According to HSE06 fit to orders, Fe2NiLi2O5 [P-1] (transition: Curie) has a MFA Curie temperature from a fit to magnetic orderings calculated with HSE06 of 321 K, a Weiss temperature θ from exchange constants fitted to HSE06 spin-configuration energies of 47 K, a magnon bandwidth from HSE06 energy mapping of 113 meV and a spin-wave stiffness D from HSE06 energy mapping of 64 meV Å².